DFT results

Formula & Symmetry & Functional & Formation energy [eV atom⁻¹] \\
\hline
Pr2MgCrO6 & P-1 & HSE06 hybrid DFT & -2.92 \\
Cu3AsTe4 & Cm & r²SCAN+rVV10 & -0.01 \\
CaYMnZrO6 & Cc & r2SCAN meta-GGA & -3.27 \\
Hf2TiN4 & P4122 & r2SCAN meta-GGA & -1.75 \\
TaTiTbN$_4$ & P2$_1$/c, monoclinic & r2SCAN meta-GGA & -1.65 \\
ReCr$_2$O$_6$ & P4$_2$/mnm, tetragonal & r²SCAN+U & -2.14 \\
In$_3$O$_2$ & Cmme, orthorhombic & r2SCAN meta-GGA & -1.09 \\
MnZnSe$_2$ & Pmn2$_1$, orthorhombic & r²SCAN+rVV10 & -0.86 \\